DFT results

[r²SCAN+rVV10] amorphous SiO2 with 4.1 OH per nm², band of the Si-O stretch of OH bonded to Hf and Si (one mode per cell) at the reacting site before the step O-H* + O-Hf(OMe)3* → (O)2Hf(OMe)2* + MeOH (earlier: Hf(OMe)4 monomer binds at O-H and loses OMe as MeOH), 1.5 nm² cell (remark: one small patch, and a learned potential made the glass): average length of the stretching bonds = 1.656 angstrom, Cartesian spring constant between the bonded atoms along the internuclear axis = 21.6 eV/Å²
[r²SCAN+rVV10] amorphous InGaZnO4 with 6.9 OH per nm², band of the O-H stretch of OH bonded to Ga (one mode per cell) at the reacting site before the step O-AlCl2* + H2O → O-AlCl(OH)* + HCl (earlier: AlCl3 monomer binds at O-H and loses Cl as HCl), 1.2 nm² cell (remark: one small patch, and a learned potential made the glass): average length of the stretching bonds = 0.962 angstrom, Cartesian spring constant between the bonded atoms along the internuclear axis = 50.0 eV/Å²
[GGA-PBEsol] hydroxylated α-Al2O3(1-102), with 4.1 terminal OH and 4.1 bridging OH per nm², band of the symmetric Si-C stretch of CH3 bonded to Si (one mode per cell) at the reacting site after the step O-H* + SiMe3(NMe2) → O-SiMe3* + HNMe2, 1.2 nm² cell (remark: the product may have lower forms): average length of the stretching bonds = 1.872 angstrom
[r²SCAN+rVV10] clean (111) surface of rhodium, band of the symmetric Rh-Al stretch of Al bonded to two C and three Rh (mixed with the motion of the slab's own bonds; one mode per cell) at the reacting site after the step AlMe3 → AlMe2* + Me*, 1.0 nm² cell (remark: the product may have lower forms): average length of the stretching bonds = 2.435 angstrom, Cartesian spring constant between the bonded atoms along the internuclear axis = 5.3 eV/Å², relative weight of the specified vibration in the band = 53 %
[r²SCAN+rVV10] (2×2)-O/Ir(111), 0.25 ML in fcc hollow sites, band of the Ru-C stretch of CH bonded to two C and Ru (mixed with the skeletal bend at CH bonded to two C and Ru; one mode per cell) at the reacting site after the step RuCp2 → Ru(C5H5)* + C5H5*, 1.0 nm² cell (remark: the product may have lower forms): average length of the stretching bonds = 2.204 angstrom, Cartesian spring constant between the bonded atoms along the internuclear axis = 5.2 eV/Å², relative weight of the specified vibration in the band = 54 %
[rev-vdW-DF2] hexagonal La₂O₃(0001) hydroxylated to 10.0 OH groups per nm², band of the O-H stretch of OH bonded to three La (one mode per cell) at the reacting site after the step O-H* + O-HfCl3* → (O)2HfCl2* + HCl (earlier: HfCl4 binds at O-H and loses Cl as HCl), 1.2 nm² cell (remark: one of several forms of this termination; the product may have lower forms): average length of the stretching bonds = 0.972 angstrom
[rev-vdW-DF2] a-Si₃N₄ with 4.3 NH₂ sites/nm² and 4.3 NH sites/nm², band of the Si-N stretch of NH2 bonded to Si (mixed with the motion of the slab's own bonds; 4 modes per cell) at the reacting site before the step N-H* + HfCl4 → N-HfCl3* + HCl, 1.2 nm² cell (remark: one small patch, and a learned potential made the glass): average length of the stretching bonds = 1.745 angstrom
[r²SCAN+rVV10] otherwise H-covered Si(110), band of the Ge-Cl stretch of Cl bonded to Ge (one mode per cell) at the reacting site after the step SiH2Cl2(g) → SiH2Cl* + Cl* (at two bonded surface atoms (bare Ge and bare Ge)), 1.3 nm² cell (remark: the product may have lower forms): average length of the stretching bonds = 2.208 angstrom, Cartesian spring constant between the bonded atoms along the internuclear axis = 10.4 eV/Å²
[GGA-PBEsol] clean (111) surface of aluminum, band of the Mo-F stretch of F bonded to Mo (mixed with the Al-F stretch of F bonded to Al and Mo; one mode per cell) at the reacting site after the step MoF6 → MoF5* + F*, 1.1 nm² cell (remark: the product may have lower forms): average length of the stretching bonds = 1.888 angstrom
[rev-vdW-DF2] Ru(0001), with a quarter layer of O in hcp hollows (2×2), band of the antisymmetric Hf-N stretch of N bonded to two C and Hf (mixed with the skeletal bend at N bonded to two C and Hf; rock of CH3 bonded to N; one mode per cell) at the reacting site after the step Hf(NMe2)4 → Hf(NMe2)3* + NMe2*, 1.0 nm² cell (remark: the product may have lower forms): average length of the stretching bonds = 2.075 angstrom
[GGA-PBEsol] GaN(101̄0), clean surface, band of the antisymmetric Ga-N stretch of N bonded to three Ga and Mo (mixed with the Ga-N stretch of N bonded to three Ga and Mo; the 2nd highest in wavenumber of 3 such; one mode per cell) at the reacting site after the step MoO2Cl2 → MoO2Cl* + Cl*, 1.0 nm² cell (remark: the product may have lower forms): average length of the stretching bonds = 2.022 angstrom
[r²SCAN+rVV10] zinc-blende ZnS(110) with 1 ML of H₂S (one per surface Zn), one-third dissociated into SH and H, band of the S-H stretch of hydrogen-bonded SH2 bonded to Zn (the higher in wavenumber of 2 such; one mode per cell), 1.2 nm² cell: average length of the stretching bonds = 1.374 angstrom, Cartesian spring constant between the bonded atoms along the internuclear axis = 18.7 eV/Å², d(H···S) = 2.26 angstrom
[r²SCAN+rVV10] bare anatase TiO2(101), band of the Mo-O stretch of O bonded to Mo and Ti (one mode per cell) at the reacting site before the step MoO2Cl* → MoO2* + Cl* (earlier: MoO2Cl2 dissociates at its bond to Cl), 1.2 nm² cell: average length of the stretching bonds = 1.748 angstrom, Cartesian spring constant between the bonded atoms along the internuclear axis = 35.7 eV/Å²
[r²SCAN+rVV10] AlN(10-10), with one OH on each top Al and one H on each top N, band of the Al-O stretch of OH bonded to Al (mixed with the motion of the slab's own bonds; one mode per cell) at the reacting site after the step O-H* + Hf(NMe2)4 → O-Hf(NMe2)3* + HNMe2, 0.9 nm² cell (remark: the product may have lower forms): average length of the stretching bonds = 1.735 angstrom
[r²SCAN+rVV10] clean (110) surface of tungsten, band of the symmetric W-C stretch of C bonded to Mo, O and three W (mixed with the skeletal bend at C bonded to Mo, O and three W; the lower in wavenumber of 2 such; one mode per cell) at the reacting site after the step Mo(CO)6 → Mo(CO)5* + CO*, 1.1 nm² cell (remark: the product may have lower forms): average length of the stretching bonds = 2.208 angstrom, Cartesian spring constant between the bonded atoms along the internuclear axis = 6.9 eV/Å², relative weight of the specified vibration in the band = 34 %
[r²SCAN+rVV10] hydroxylated (1̄11) face of monoclinic-phase HfO₂ with singly coordinated OH at 2.3 nm⁻² and bridging OH at 2.3 nm⁻², band of the Hf-O stretch of O bonded to three Hf and Si (mixed with the skeletal bend at Si bonded to two Cl, two O and Si; one mode per cell) at the reacting site after the step O-H* + Si2Cl6 → O-Si(SiCl3)Cl2* + HCl (SiCl3 = trichlorosilyl), 1.3 nm² cell (remark: the product may have lower forms): average length of the stretching bonds = 2.344 angstrom, Cartesian spring constant between the bonded atoms along the internuclear axis = 0.0 eV/Å²